{"formula": "bare, unpassivated (101) surface of the anatase polymorph of TiO2", "case": "Cl atom (bonded to Cl) of intact adsorbed Cl2, at a coverage of 0.86/nm²", "xc": "r2SCAN ΔSCF on r2SCAN+rVV10 geometries", "remark": "its lab check passed, but had no case like this; less sure, as electrons probably drifted into a level that the hole pulls down", "BE(Cl 2p3/2) relative to E_vac of the surface prior to adsorption (single-line experimental calibration) [eV]": 206.54}
{"formula": "SiHCl2 at Ni-terminated Ni2Si(100) (δ phase, b < a < c axis convention) precovered by 13.4 Si per nm²", "case": "in-plane cell area 1.05 nm²", "xc": "RPBE//rev-vdW-DF2", "remark": "the same calculation in rev-vdW-DF2 missed its lab check on clean surfaces; the surface itself rearranges", "formation energy relative to HCl(g), SiH4(g) and H2(g) [eV]": -1.90, "ΔE_ads relative to the clean surface (positive = weaker adsorption) [eV]": 0.43}
{"formula": "B4C", "sg": "Cm", "case": "interstitial Ar", "xc": "r2SCAN with HSE06 band edges", "remark": "the carriers may be the host's own; a lower state may be missing; the guest may have taken a host atom's site", "zero-phonon line for electron capture in charge state +2 [eV]": 2.03, "E_rel (e⁻ capture at q = +2) [eV]": 0.31, "mean energy of the phonons coupled to electron capture by a center of charge +2 [meV]": 65, "lower bound on the Huang–Rhys factor S for electron capture in charge state +2": 4.8, "classical barrier for nonradiative electron capture in the +2 charge state [eV]": 2.34, "emission FWHM at 300 K for electron capture in charge state +2 [eV]": 0.36}
{"formula": "amorphous oxide with a metal composition of In:Ga:Zn = 2:1:1", "case": "In atom (bonded to 5 O and 1 H; to 5 O without the defect; 1.98 Å from the defect) at an O vacancy holding one H (charge -1; as H on metal; the missing O was bonded to 1 In, 1 Ga and 1 Zn; nearest metals Ga at 1.5 Å, In at 1.8 Å, Zn at 2.1 Å, In at 3.6 Å and In at 3.6 Å)", "xc": "LAK on r2SCAN geometries", "remark": "such values missed their lab check, which had only other elements; a learned potential made the glass; it may ionize in a larger cell; metals trap two of the electrons, and in HSE06 such forms are almost never as stable as charge +1", "¹¹⁵In quadrupolar coupling constant C_Q [MHz]": 211}